First-principles data

r²SCAN+rVV10 gives In$_3$IBr$_2$ (space group Cmcm, #63) a volume per atom of 32.8 Å3/atom.
HSE06 hybrid DFT predicts that HgPO₃Cl (space group P2₁) has a calculated direct band gap of 4.47 eV.